Sc₉AlIn₂N₁₂ (C2/m) was studied in HSE03 (remark: doubtful: it includes the strain energy of another functional's geometry), where its energy of mixing ΔE_mix (reference states: Sc₃InN₄ and Sc₃AlN₄, both in space group R3̄m) equals 11.65 meV per atom.